Simulation summary

DFT-PBEsol run on ZrMoN2 (P-3m1), +1% biaxial strain in the (11-20) plane finished: mean density of states in a window of roughly ±0.2 eV centred on EF = 0.318 states/eV per atom